Computed values

When the (011) surface of GaPO4 in C2221 is calculated with r²SCAN, the E_surf is 0.92 J/m2.

When the (10-1) surface of HgIn2Te2 in P21/m is calculated with r²SCAN (remark: perhaps lowered by a distortion), the E_surf is 0.21 J/m2.